DFT results

crystal	symmetry	case	theory	remark	theoretical band gap [eV]
ScPb2SbO6	Fm-3m	-1.5% biaxial strain in the (111) plane, other dimensions held	DFT-PBE	doubtful: the cells may differ in a second way, such as a distortion that only some of them made, so their differences needn't come from the stated change	2.78